DFT results

Crystal, System, Functional, Remark, Result
amorphous Ga-Zn oxide (Ga:Zn = 1:5), "Zn atom (bonded to 4 O; 3.18 Å from the defect) at an O vacancy holding one H (charge +1; as H on metal; the missing O was bonded to 2 Ga and 1 Zn; nearest metals Ga at 1.9 Å, Ga at 2.0 Å, Zn at 2.6 Å, Zn at 3.0 Å and Zn at 3.4 Å)", r2SCAN, such values missed their lab check; a learned potential made the glass, ⁶⁷Zn C_Q -11.2 MHz; quadrupolar asymmetry 0.75
amorphous 2:1:3 indium-gallium-zinc oxide, "Zn atom (bonded to 3 O; 3.81 Å from the defect) at interstitial H (charge +1; as a hydroxyl; nearest metals Zn at 2.4 Å, Zn at 2.4 Å, In at 2.5 Å, In at 2.6 Å and In at 2.7 Å)", HSE06 on r²SCAN geometries, such values missed their lab check; a learned potential made the glass, ⁶⁷Zn C_Q 46.4 MHz